zinc-blende boron monoarsenide, Sb incorporated on the As sublattice (SbAs), electrically neutral
functional: HSE06 (partly with r2SCAN force constants) + T-matrix and Boltzmann transport
remark: the same calculation in r2SCAN missed its lab check
κL at 300 K with 1 × 10¹⁷ defects/cm³: 1600 W m-1 K-1
phononic thermal conductivity at 300 K with 1 × 10¹⁸ defects per cubic centimeter: 1440 W m-1 K-1
κph (T = 300 K, n_def = 1 × 10¹⁹ cm⁻³): 796 W m-1 K-1
lattice thermal conductivity κL (300 K, 1e20 defects/cm³): 237 W m-1 K-1
phonon heat conductivity for 1 × 10²¹ defects per cubic centimeter at 300 K: 83.2 W m-1 K-1

magnesia (MgO), Sb incorporated on the Mg sublattice (SbMg), charge state +3, free-carrier scattering neglected, defect concentration 1 × 10²⁰ cm⁻³
functional: r2SCAN + T-matrix and Boltzmann transport
remark: this method missed its lab check on dopants that give free carriers
κ_lat at 300 K with the defects modeled as pure mass disorder: 43.5 W m-1 K-1

elemental silicon (Si), Bi substitutional (BiSi), charge state +1, free-carrier scattering neglected, defect concentration 1 × 10²⁰ cm⁻³
functional: HSE06 (partly with r2SCAN force constants) + T-matrix and Boltzmann transport
remark: the same calculation in r2SCAN missed its lab check on dopants that give free carriers; from a small supercell, whose images affect the defect strongly
lattice thermal conductivity at 300 K with a boundary scattering length of 20 nm: 13.8 W m-1 K-1
lattice thermal conductivity at 300 K with a boundary scattering length of 100 nm: 26.7 W m-1 K-1
lattice thermal conductivity at 300 K with a boundary scattering length of 1000 nm: 38.1 W m-1 K-1

cubic boron monophosphide, As interstitial (As_i), charge state -1, free-carrier scattering neglected, defect concentration 1 × 10²⁰ cm⁻³
functional: PBEsol (partly with r2SCAN force constants) + T-matrix and Boltzmann transport
remark: the same calculation in r2SCAN missed its lab check on dopants that give free carriers; from a small supercell, whose images affect the defect strongly
lattice thermal conductivity at 300 K with a boundary scattering length of 20 nm: 23.7 W m-1 K-1
lattice thermal conductivity at 300 K with a boundary scattering length of 100 nm: 46.5 W m-1 K-1
lattice thermal conductivity at 300 K with a boundary scattering length of 1000 nm: 70.5 W m-1 K-1

c-boron nitride, Hf incorporated on the B sublattice (HfB), charge state +1, free-carrier scattering neglected, defect concentration 1 × 10²⁰ cm⁻³
functional: r2SCAN + T-matrix and Boltzmann transport
remark: this method missed its lab check on dopants that give free carriers
κ_lat at 300 K with the defects modeled as pure mass disorder: 318 W m-1 K-1

monoclinic hafnium dioxide, W incorporated on the Hf sublattice (WHf), +2 charge state, 1 × 10²⁰ defects per cm³, excluding scattering by free carriers, isotropic average
functional: PBEsol (partly with r2SCAN force constants) + T-matrix and Boltzmann transport
remark: the same calculation in r2SCAN missed its lab check on dopants that give free carriers; the defect's scattering is probably a little low; the change in the bonds probably reaches beyond the atoms calculated; the host's anharmonic force constants fit less well than usual
lattice thermal conductivity κL at 300 K including only the force-constant perturbation of the defect: 12.2 W m-1 K-1

zinc(II) oxide (ZnO), P incorporated on the O sublattice (PO), -1 charge state, 1 × 10²⁰ defects per cm³, excluding scattering by free carriers, isotropic average
functional: PBEsol (partly with r2SCAN force constants) + T-matrix and Boltzmann transport
remark: the same calculation in r2SCAN missed its lab check on dopants that give free carriers; the defect's scattering is probably a little low; the change in the bonds probably reaches beyond the atoms calculated
lattice thermal conductivity κL at 300 K including only the force-constant perturbation of the defect: 33.2 W m-1 K-1

gallium(III) arsenide (GaAs), Al interstitial (Al_i), charge state +1, free-carrier scattering neglected, defect concentration 1 × 10²⁰ cm⁻³
functional: HSE06 (partly with r2SCAN force constants) + T-matrix and Boltzmann transport
remark: the same calculation in r2SCAN missed its lab check on dopants that give free carriers; the defect's scattering is probably a little low
phonon thermal conductivity at 300 K including only the defect's force-constant perturbation and not its mass: 24.5 W m-1 K-1